DFT results

r²SCAN+rVV10 gives a shorted FeCAP made of (001)-oriented Pca21 ZrO2 and Mo(110) electrodes (8 cation planes thick, bcc Mo strained to fit the film, abrupt single-domain model, polarization counted from cubic fluorite, with 1/2 O added and 1/2 H added for each outermost cation at its top interface, polarized away from the top interface, at the interface that the polarization points away from) (remark: not checked against measurements) a maximum protrusion of film oxygen beyond the film's outermost cations of 1.82 Å.